| compound | space group | system | method | remark | result |
|---|---|---|---|---|---|
| Cs$_{2}$AgCoI$_{4}$Cl$_{2}$ | No. 12 | - | r²SCAN | doubtful | directional harmonic mean hole mass ⟨1/m$_{h}$*⟩⁻¹ 1.772 m0 |
| Li$_{2}$TeCl$_{6}$ | No. 162 | free-standing 2D crystal, thickness 1 layer | r²SCAN+D3(BJ)-ATM | - | directional harmonic mean hole mass ⟨1/m$_{h}$*⟩⁻¹ 2.918 m0 |
| strontium gallium phosphide (Sr$_{3}$Ga$_{2}$P$_{4}$) | No. 15 | - | SCAN+rVV10 | - | directional harmonic mean hole mass ⟨1/m$_{h}$*⟩⁻¹ 0.349 m0 |
| W$_{2}$SeTe$_{3}$ | No. 10 | free-standing 2D crystal, thickness 1 layer | rev-vdW-DF2 | - | directional harmonic mean hole mass ⟨1/m$_{h}$*⟩⁻¹ 0.433 m0 |
| Na$_{6}$H$_{2}$Cl$_{3}$F | No. 8 | - | r²SCAN | doubtful | directional harmonic mean hole mass ⟨1/m$_{h}$*⟩⁻¹ 2.564 m0 |
| HfSSe | C2/c | - | rMS-RPBEl | - | directional harmonic mean hole mass ⟨1/m$_{h}$*⟩⁻¹ 0.324 m0 |
| TlNO$_{2}$ | No. 152 | - | r²SCAN | doubtful | directional harmonic mean hole mass ⟨1/m$_{h}$*⟩⁻¹ 1.567 m0 |
| Ca$_{3}$Y$_{3}$As$_{2}$PS$_{3}$ | No. 8 | - | HISS | - | directional harmonic mean hole mass ⟨1/m$_{h}$*⟩⁻¹ 0.425 m0; Hill shear modulus 48.72 GPa; Hill Young's modulus E$_{H}$ 118.2 GPa; highest Γ-point phonon frequency of the simulation cell 284.0 1/cm; mixing energy relative to CaYAsS and CaYPS in the R3m structure 1.125 meV atom⁻¹; VRH Poisson's ratio 0.213 |
| Cs$_{2}$KMoBr$_{3}$Cl$_{3}$ | No. 42 | - | GGA-PBEsol | doubtful | directional harmonic mean hole mass ⟨1/m$_{h}$*⟩⁻¹ 2.769 m0 |
| BaMnAs2O8 | C2/m | - | MGGAC | not the ground state; doubtful | directional harmonic mean hole mass ⟨1/m$_{h}$*⟩⁻¹ 3.022 m0 |
| MgGeAsP | No. 24 | - | GGA-PBEsol | - | directional harmonic mean hole mass ⟨1/m$_{h}$*⟩⁻¹ 0.209 m0; Hill shear modulus 27.41 GPa; Hill Young's modulus E$_{H}$ 71.79 GPa; highest Γ-point phonon frequency of the simulation cell 364.9 1/cm; VRH Poisson's ratio 0.310; longitudinal wave speed c$_{L}$ in a polycrystal 5.242 km/s |
| CdAtCl | C2 | - | optPBE-vdW | doubtful | directional harmonic mean hole mass ⟨1/m$_{h}$*⟩⁻¹ 1.435 m0 |
| K$_{2}$HSBr | No. 11 | - | r²SCAN+D4 | - | directional harmonic mean hole mass ⟨1/m$_{h}$*⟩⁻¹ 1.946 m0 |
| Cs3RbTl2Cl10 | Pmm2 | - | optB88-vdW | doubtful | directional harmonic mean hole mass ⟨1/m$_{h}$*⟩⁻¹ 2.291 m0 |
| Zn3S2Te | P63mc | - | GGA-PBEsol | doubtful: the gap is so narrow that the bands may be inverted | directional harmonic mean hole mass ⟨1/m$_{h}$*⟩⁻¹ 0.270 m0 |
| barium strontium sulfide (Ba$_{2}$SrS$_{3}$) | No. 71 | - | LDA | - | directional harmonic mean hole mass ⟨1/m$_{h}$*⟩⁻¹ 0.520 m0 |